r2SCAN with HSE06 band edges predicts that Cd vacancy in CdAl4As4Se in R3m (remark: further charges may be stable) has a number of unpaired electrons (q = -1) of 1 and a number of unpaired electrons (q = -2) of 0.00. r2SCAN with HSE06 band edges gives a Be monovacancy (V_Be) in CuBeGaSe3 in No. 8 (remark: further charges may be stable) a number of unpaired electrons (q = -1) of 1 and a number of unpaired electrons (q = -2) of 0.00. r2SCAN with HSE06 band edges predicts that a Br dopant on a Se site (Br_Se) in RuPSe in No. 14 has a number of unpaired electrons (q = +1) of 0.00, a number of unpaired electrons (q = 0) of 1 and a number of unpaired electrons (q = -1) of 0.00. r2SCAN+rVV10 with HSE06 band edges gives Mo on Hf's site in 1T-HfS2 in P-3m1 (remark: further charges may be stable) a number of unpaired electrons (q = +2) of 0.00, a number of unpaired electrons (q = +1) of 1, a number of unpaired electrons (q = 0) of 2 and a number of unpaired electrons (q = -1) of 1. r2SCAN+rVV10 with HSE06 band edges gives Cl on O's site in C16H14N4O6 in P21/c (site 4e at 0.01 0.25 0.17) (remark: further charges may be stable) a number of unpaired electrons (q = +1) of 0.00 and a number of unpaired electrons (q = 0) of 1. r2SCAN with HSE06 band edges predicts that Mg on In's site in YInO3 in P63cm has a number of unpaired electrons (q = +1) of 0.00, a number of unpaired electrons (q = 0) of 1 and a number of unpaired electrons (q = -1) of 0.00. r2SCAN+rVV10 with HSE06 band edges predicts that a Br dopant on a Te site (Br_Te) in barium tritelluride in No. 113 (4e (0.2, 0.7, 0.5)) has a number of unpaired electrons (q = +1) of 0.00, a number of unpaired electrons (q = 0) of 1 and a number of unpaired electrons (q = -1) of 0.00. r2SCAN+rVV10 with HSE06 band edges gives a vanadium dopant on a Cd site in HgCdSeS in No. 160 (remark: further charges may be stable) a number of unpaired electrons (q = +1) of 2. r2SCAN with HSE06 band edges gives P on S's site in Ga3Al2P3S3 in Pmm2 (site 2h at 0.5 0.34 0.73) (remark: further charges may be stable) a number of unpaired electrons (q = 0) of 1 and a number of unpaired electrons (q = -1) of 0.00. r2SCAN with HSE06 band edges gives a Na dopant on a Ca site (Na_Ca) in Ca4P6O19 in No. 2 (lattice site 2i, frac. coords [0.19, 0.01, 0.63]) (remark: further charges may be stable) a number of unpaired electrons (q = 0) of 1 and a number of unpaired electrons (q = -1) of 0.00. r2SCAN with HSE06 band edges predicts that a C dopant on a N site (C_N) in SrMg3SiN4 in No. 88 (16f site, fractional coordinates 0.05, 0.08, 0.2) has a number of unpaired electrons (q = +1) of 2, a number of unpaired electrons (q = 0) of 1 and a number of unpaired electrons (q = -1) of 0.00. r2SCAN with HSE06 band edges gives interstitial O (O_i) in zinc aluminate spinel in No. 227 a number of unpaired electrons (q = +1) of 1, a number of unpaired electrons (q = 0) of 0.00, a number of unpaired electrons (q = -1) of 1 and a number of unpaired electrons (q = -2) of 0.00. r2SCAN with HSE06 band edges gives Se on B's site in CuBSe2 in Pna21 a number of unpaired electrons (q = +1) of 0.00, a number of unpaired electrons (q = 0) of 1, a number of unpaired electrons (q = -1) of 0.00, a number of unpaired electrons (q = -2) of 1 and a number of unpaired electrons (q = -3) of 0.00. r2SCAN with HSE06 band edges predicts that a Ti dopant on a Nb site (Ti_Nb) in monoclinic aluminium niobate has a number of unpaired electrons (q = +2) of 1, a number of unpaired electrons (q = +1) of 0.00, a number of unpaired electrons (q = 0) of 1 and a number of unpaired electrons (q = -1) of 0.00. r2SCAN with HSE06 band edges predicts that Cl on O's site in YSc3O6 in Ia-3 (remark: further charges may be stable) has a number of unpaired electrons (q = +1) of 0.00 and a number of unpaired electrons (q = 0) of 1. r2SCAN+rVV10 with HSE06 band edges gives interstitial Ba (Ba_i) in Ba2TiS4 in No. 11 (remark: further charges may be stable) a number of unpaired electrons (q = +2) of 0.00 and a number of unpaired electrons (q = +1) of 1. r2SCAN with HSE06 band edges predicts that a P dopant on a S site (P_S) in IrSiS in No. 14 has a number of unpaired electrons (q = 0) of 1 and a number of unpaired electrons (q = -1) of 0.00. r2SCAN with HSE06 band edges gives a S dopant on an O site (S_O) in tetragonal rutile stannic oxide a number of unpaired electrons (q = +1) of 1 and a number of unpaired electrons (q = 0) of 0.00. r2SCAN+rVV10 with HSE06 band edges predicts that a Cl dopant on a S site (Cl_S) in MgPSeS2 in No. 12 has a number of unpaired electrons (q = +1) of 0.00, a number of unpaired electrons (q = 0) of 1 and a number of unpaired electrons (q = -1) of 0.00. r2SCAN with HSE06 band edges predicts that a Cl dopant on an O site (Cl_O) in holmium orthotantalate in No. 15 (8f site, fractional coordinates 0.16, 0.29, 0.66) (remark: further charges may be stable) has a number of unpaired electrons (q = +1) of 0.00, a number of unpaired electrons (q = 0) of 1 and a number of unpaired electrons (q = -1) of 0.00. r2SCAN+rVV10 with HSE06 band edges predicts that a Eu dopant on a Ba site (Eu_Ba) in rocksalt barium sulphide in No. 225 (remark: further charges may be stable) has a number of unpaired electrons (q = +1) of 6 and a number of unpaired electrons (q = 0) of 7. r2SCAN+rVV10 with HSE06 band edges gives a Cl dopant on a S site (Cl_S) in P-copper(I) tetrathiomolybdate a number of unpaired electrons (q = +1) of 0.00 and a number of unpaired electrons (q = 0) of 1. r2SCAN with HSE06 band edges gives a N dopant on an O site (N_O) in Mg6CdZnO8 in No. 123 (Wyckoff position 2f (0, 0.5, 0)) a number of unpaired electrons (q = 0) of 1 and a number of unpaired electrons (q = -1) of 0.00. r2SCAN with HSE06 band edges gives a La antisite on the Sr site (La_Sr) in SrLaGa3O7 in No. 35 a number of unpaired electrons (q = +1) of 0.00, a number of unpaired electrons (q = 0) of 1 and a number of unpaired electrons (q = -1) of 0.00.